Computed values

SevenNet-l3i5 (machine-learned potential) run on Ge5Si (P2/m, No. 10) finished: bulk modulus = 69 GPa
GGA-PBE run on BaSrRuPbO6 (I-4, No. 82) finished: density of states within about 0.2 eV of the Fermi level = 0.209 states/eV per atom, spin polarisation near the Fermi level = 14.44 %, largest spin moment on one atom = 1.291 μB
SevenNet-l3i5+D3(BJ) (machine-learned potential) run on InGaAl2O6 (R3, No. 146) finished: shear modulus (Hill average) = 96.98 GPa, Young's modulus (Hill average) = 251.1 GPa, elastic constant C11 = 369.8 GPa, elastic constant C12 = 167.3 GPa, elastic constant C13 = 113.1 GPa, elastic constant C33 = 322.1 GPa
MACE-MPA-0 (machine-learned potential) run on CaOsS3 (Pm-3m) finished: energy relative to the I4/mcm structure = 318.2 meV/atom
GGA-PBEsol run on bismuth scandium oxide (Pnma, No. 62), ε = +3% along [100], all other strain components zero (remark: doubtful) finished: hole mass (harmonic mean over directions) = 1.062 m_e
GGA-PBEsol run on AlB2-type niobium diboride (P6/mmm, No. 191), uniaxial [0001] strain of -2% finished: lowest optical phonon at the zone centre (negative if imaginary) = 441.6 cm⁻¹
PBE+D3(BJ) run on indium(II) telluride (R3m, No. 160), in the unit cell of InSe (remark: doubtful) finished: shear modulus (Hill average) = 18.29 GPa, Young's modulus (Hill average) = 49.90 GPa, elastic constant C11 = 82.48 GPa, elastic constant C12 = 45.37 GPa, elastic constant C13 = 47.39 GPa, elastic constant C33 = 111.1 GPa
PBE+D3(BJ) run on chalcopyrite LiInSe2 (I-42d) (remark: doubtful: it includes the strain energy of another functional's geometry) finished: energy of formation = -0.86 eV per atom